PET-MAD-S 1.6 (machine-learned potential) gives boron nitride (space group Fm-3m) (remark: doubtful: it includes the strain energy of another functional's geometry) an energy relative to the P63/mmc phase of 1919 meV atom⁻¹.